Calculated properties

crystal & symmetry & case & functional & remark & result \\
\hline
CCC(C)CCHCO(a) → CHCC(C)CC(a) + CO(a) on the ruthenium (10-11) surface & - & - & optB88-vdW//rev-vdW-DF2 & the same calculation in rev-vdW-DF2 missed its lab check & forward activation barrier from the adsorbed reactant 0.67 eV \\
gaseous n-C4H10 & - & name: butane & B2GP-PLYP-D3(BJ)//ωB97X-D3(BJ) & an electronic state is unsure & vertical ionization potential 11.39 eV \\
monoclinic zirconium(IV) oxide & - & Zr-site Cu, charge -2, spin 1/2, about C1 symmetry, nucleus: O with 1 Cu at 1.94 Å and 2 Zr at 2.01 to 2.11 Å, 1.94 Å from the atom with the most spin & HSE06 & - & p-orbital spin population in the atom's PAW sphere 0.054 electrons \\
amorphous In-Ga oxide (In:Ga = 1:5) & - & O atom (bonded to 1 In and 2 Ga; 2.97 Å from the defect) at interstitial H (charge +1; as a hydroxyl; nearest metals Ga at 2.4 Å, Ga at 2.5 Å, In at 2.5 Å, Ga at 2.8 Å and Ga at 2.9 Å) & HSE06 on r2SCAN geometries & such values missed their lab check; a learned potential made the glass & C_Q (e²qQ/h) of ¹⁷O 5.16 MHz \\
hafnon (hafnium(IV) silicate) & - & Si-site P, total magnetization (μB): 1 for q = -4, 0 for q = -5 & HISS & it has rearranged away from the named sites; one charge is never the lowest (negative U); an unsure charge correction; one vibration describes it poorly; such barriers missed their lab check, and real ones can be far lower & height of the crossing point above the initial-state minimum in the configuration coordinate diagram, electron capture at q = -4 0.57 eV; activation barrier for capture of an electron at charge -4, Marcus model 0.16 eV \\
polar orthorhombic (Pca21) HfO2 with Sn on 12.5% of the cation sites & - & stress-free, one quasi-random Hf28Sn4O64 cell, single domain, axis 1 the long one and 3 along the polarization as counted from fluorite & HSE06 & not checked against measurements & stiffness tensor element c44 95 GPa; stiffness tensor element c55 67 GPa; stiffness tensor element c66 123 GPa \\
CH3 adsorbed on Mo(110) & - & in-plane cell area 1.12 nm² & r2SCAN+rVV10//rev-vdW-DF2 & - & mean adsorption energy (per adsorbate, negative for favorable adsorption) at a surface density of 10.7 nm⁻² -1.91 eV \\
the (1 1 10)[1-10] symmetric tilt grain boundary in C11b WSi2 & - & - & PBEsol & not checked against measurements & W_sep (work of separation) 3.48 J/m2 \\
(-111) face of β-ZrF4 & - & reaction Zr* + F* + HCl(g) → ZrCl* + HF(g) at a top Zr atom (originally bonded to 6 F), surface area of 1.80 nm² per cell & r2SCAN+rVV10 & not checked against measurements & ΔE_rxn for the ligand-uptake step 0.27 eV \\
elemental rhodium & Fm-3m, #225 & freestanding NW (wire axis ∥ [100], D = 0.83 nm), periodic cell containing 15 atoms & RPBE on rescaled r2SCAN geometries & not checked against measurements & E − E_bulk per atom at 0 K 1.014 eV/atom; excess energy per unit nominal surface area at 0 K 2.39 J/m2 \\
amorphous In-Ga-Zn oxide (In:Ga:Zn = 4:2:3) & - & O atom (bonded to 1 In, 1 Ga and 1 Zn; 3.31 Å from the defect) at an O vacancy (charge +2; the missing O was bonded to 1 In, 1 Ga and 2 Zn; nearest metals Zn at 2.3 Å, Zn at 2.3 Å, Ga at 2.9 Å, Ga at 3.2 Å and In at 3.7 Å) & r2SCAN & such values missed their lab check; a learned potential made the glass; includes a lasting rearrangement of the glass & C_Q (e²qQ/h) of ¹⁷O 5.51 MHz; η (EFG) 0.35 \\
the gas-phase dissociative ionization e⁻ + GeMeBr2 → GeMeBr⁺ + Br + 2 e⁻ & - & - & B2GP-PLYP-D3(BJ)//ωB97X-D3(BJ) & not checked against measurements & thermodynamic energy threshold E_thr at 0 K 10.69 eV \\
the gas-phase dissociation GaMe3(OMe2)⁻ (in loosely held pieces) → GaMe2(OMe2) + CH3⁻ & - & - & ωB97M-V//ωB97X-D3(BJ) & not checked against measurements; the ion is at best metastable; a dipole-bound anion wouldn't show in this basis & ΔE_diss(0 K) 2.75 eV \\
the gas-phase reaction [Lu(OiPr)3]2 → 2 Lu(OiPr)3 & - & - & a collision-limit estimate on r2SCAN-D4//PBE0-D3(BJ) & not checked against measurements & maximum possible log10 k∞ at 200 °C, k∞ in s⁻¹ -10.7; maximum possible log10 k∞ at 300 °C, k∞ in s⁻¹ -4.6; maximum possible log10 k∞ at 400 °C, k∞ in s⁻¹ -0.3 \\
GaAs (110) surface, OH:Ga = 1:1 and H:As = 1:1 in the top layer, OH on Ga and H on As & - & reaction O-H* + HfCl4 → O-HfCl3* + HCl (first ligand exchange), A = 1.35 nm² per surface cell & ωB97M-V//r2SCAN+rVV10 & not checked against measurements & energy of adsorption before reaction, with negative values for bound states -1.87 eV; overall reaction energy, from separated reactants to separated products -1.08 eV; E(adsorbed products) − E(separated reactants), before desorption -1.27 eV; E_des of the gaseous product 0.19 eV \\
SiH3CH3* on Si-terminated HfSi(210) (cell axes b < c < a) & - & - & optB88-vdW//rev-vdW-DF2 & the same calculation in rev-vdW-DF2 missed its lab check & adsorption energy, with more negative values meaning stronger binding -1.20 eV; reaction energy to form it from the gases CH4, SiH4 and H2 -0.96 eV \\
C2H6 on Al-terminated Al3Ti(110) & - & - & rev-vdW-DF2 & - & ΔZPVE on adsorption 0.01 eV; net QTAIM charge on the adsorbate -0.05 e; ΔΦ_ads at an area of 1.4 nm² per adsorbate -0.05 eV; largest harmonic frequency of the adsorbed species 3007 cm-1 \\
dissociative attachment process e + SeCl2 → Cl + SeCl⁻ in the gas phase & - & - & r2SCAN-D4//ωB97X-D3(BJ) & not checked against measurements & thermodynamic energy threshold E_thr at 0 K 0.18 eV \\
CH3F on bare CoSi2(111) terminated by a Si-Co-Si trilayer & - & undissociated, 0.91 molecules/nm² & r2SCAN+rVV10 & - & shortest nonbonded F···Si distance between adsorbate F and surface Si 2.83 Å; largest C-F bond length change upon adsorption 0.012 Å; largest C-H bond length change upon adsorption -0.001 Å \\
the reaction Al(Me-amd)Cl* → AlCl* + Me-amd* on Al/Rh-terminated RhAl(110) & - & Me-amd: N,N'-dimethylacetamidinate & RPBE//rev-vdW-DF2 & this method puts whole depositions too far uphill & ΔE of reaction with adsorbates at infinite separation 0.31 eV \\
wurtzite AlN & P63mc & Be on Al's site next to a vacancy of Al, net spin 1 μB at charge -1 and 0 μB at charge -2 & HISS & the spin is unsure; may be a broken-symmetry spin state; the pair isn't bound at some charges; such values missed their lab check & relaxation energy in charge state -1, from the equilibrium geometry of charge state -2 0.85 eV; Huang–Rhys factor in charge state -1, starting from the geometry of charge state -2 11; energy of the effective phonon mode at charge -1, 1D configuration coordinate for the -1/-2 transition 67 meV; relaxation energy in charge state -2, from the equilibrium geometry of charge state -1 0.87 eV; Huang–Rhys factor in charge state -2, starting from the geometry of charge state -1 11; energy of the effective phonon mode at charge -2, 1D configuration coordinate for the -1/-2 transition 70 meV \\
amorphous multicomponent oxide with In, Ga and Zn cations in a mole ratio of 1:1:2 & - & O atom (bonded to 1 In and 2 Zn; 3.50 Å from the defect) at an O vacancy (charge 0; the missing O was bonded to 1 In and 3 Zn; nearest metals In at 1.6 Å, Zn at 1.8 Å, Zn at 2.3 Å, Zn at 2.4 Å and Ga at 3.6 Å) & HSE06 on r2SCAN geometries & such values missed their lab check; a learned potential made the glass & C_Q (e²qQ/h) of ¹⁷O 4.53 MHz \\
gaseous bis(cyclopentadienyl)dimethylzirconium (ZrCp2Me2) & - & C atom (bonded to H, 2 C and Zr; one of 10 alike), isolated molecule & r2SCAN ΔSCF on r2SCAN+rVV10 geometries & its lab check passed, but lacked some of these elements & vacuum-referenced C 1s core-level binding energy calibrated against one experimental peak 290.10 eV; E_B(C 1s) − E_B(C 1s of C bonded to 4 H in gas-phase CH4) -0.74 eV; initial-state component of the C 1s binding energy shift with respect to C coordinated by 4 H atoms in gaseous CH4 0.90 eV; final-state component ΔE_final of the C 1s shift from C bonded to 4 H in CH4 gas -1.64 eV \\
ScCp adsorbed on Al/Sc-terminated Al3Sc(111) & - & - & rev-vdW-DF2 & - & d(Sc_ads–Al_surf), shortest 2.77 Å; shortest Sc(adsorbate)–Sc(surface) bond length 3.69 Å; longest Sc–C bond in the adsorbed species 2.48 Å; largest C-C bond length inside the adsorbate 1.43 Å \\